Calculated properties

Q: What does transition-state theory on optB88-vdW//r2SCAN+rVV10 give for the reaction N-H* + Hf(NEtMe)4 → N-Hf(NEtMe)3* + HNEtMe (Hf(NEtMe)4 = tetrakis(ethylmethylamido)hafnium) on NH-covered TiN(111) with one group on every site that the next nitrogen layer would occupy (supercell area 1.47 nm², p_gas = 10 Pa) (remark: r2SCAN+rVV10 missed its lab check on sticking probabilities; from a constrained structure, not a true saddle; with estimated vibrations)?
A: The Arrhenius activation energy of the reaction from the adsorbed state at 250 °C is 1.15 eV, the common logarithm of the forward reaction rate coefficient (per second, from the adsorbed state) at 250 °C is -2.4 and the log10 of the fraction of impinging molecules that react at 250 °C is -11.9.

Q: What does transition-state theory on ωB97M-V//r2SCAN+rVV10 give for the reaction O-[C10H23Si]* + HfCp(NMe2)3 → O-Hf(C5H5)(NMe2)2* + [C10H23Si]NMe2 (HfCp(NMe2)3 = (cyclopentadienyl)tris(dimethylamido)hafnium) at a full inhibitor layer of (dimethylamino)dimethyl(octyl)silane (bound by SiMe2(nOct)(NMe2) + H* → SiC10H23* + C2H7N; 2.8 per nm²) on a-SiO₂ slab with 4.1 surface OH per nm² (supercell area 1.45 nm², p_gas = 10 Pa) (remark: not checked against measurements; a higher saddle may lie on the way; an unconfirmed saddle; one patch of a glass that a learned potential made; the slab has a lower form; with estimated vibrations)?
A: The Arrhenius activation energy of the reaction from the adsorbed state at 250 °C is 3.24 eV, the common logarithm of the forward reaction rate coefficient (per second, from the adsorbed state) at 250 °C is -21.0 and the log10 of the fraction of impinging molecules that react at 250 °C is -29.3.

Task: estimate the transition-state theory on optB88-vdW//r2SCAN+rVV10 result for the reaction O-H* + HfCl4 → O-HfCl3* + HCl at a full inhibitor layer of methanethiol (bound by MeSH + OH* → CH3S* + H2O; 3.3 per nm²) on a-HfO₂ slab with 6.7 surface OH per nm² (supercell area 1.19 nm², p_gas = 10 Pa) (remark: not checked against measurements; one patch of a glass that a learned potential made; with estimated vibrations).
Answer: Arrhenius activation energy of the reaction from the adsorbed state at 250 °C 0.55 eV, common logarithm of the forward reaction rate coefficient (per second, from the adsorbed state) at 250 °C 7.8, common logarithm of the rate coefficient for the reverse process (per second) at 250 °C 6.6, activation energy from the local Arrhenius slope for gaseous product desorption at 250 °C 0.40 eV, common logarithm of k_des in s⁻¹ for the volatile product at 250 °C 10.4 and log10 of the fraction of impinging molecules that react at 250 °C 0.0

Q: What does transition-state theory on r2SCAN+rVV10 give for the reaction Hf(NMe2)4 → C8H23HfN4* + H* (by C-H scission; Hf(NMe2)4 = tetrakis(dimethylamido)hafnium) at a full inhibitor layer of phenol (bound by phenol → C6H5O* + ½ H2; 2.7 per nm²) on clean W(110) surface (supercell area 1.48 nm², p_gas = 10 Pa) (remark: not checked against measurements; with estimated vibrations)?
A: The Arrhenius activation energy of the reaction from the adsorbed state at 250 °C is 0.75 eV, the log10(A / s⁻¹) for the reaction from the adsorbed state at 250 °C is 8.5, the common logarithm of the forward reaction rate coefficient (per second, from the adsorbed state) at 250 °C is 1.3 and the log10 of the fraction of impinging molecules that react at 250 °C is -9.0.

Task: estimate the transition-state theory on rev-vdW-DF2//r2SCAN+rVV10 result for the reaction Ru(EtCp)2 → C14H17Ru* + H* (by C-H scission; Ru(EtCp)2 = bis(ethylcyclopentadienyl)ruthenium) on clean Ru(101̄0) surface (supercell area 0.92 nm², p_gas = 10 Pa) (remark: this method missed its lab check on sticking probabilities; crowded by its periodic images; its electronic state is in doubt; r2SCAN+rVV10's magnetism here may be an artefact; the adsorbed molecule has a nearly broken bond).
Answer: Arrhenius activation energy of the reaction from the adsorbed state at 250 °C 0.21 eV and common logarithm of the forward reaction rate coefficient (per second, from the adsorbed state) at 250 °C 11.2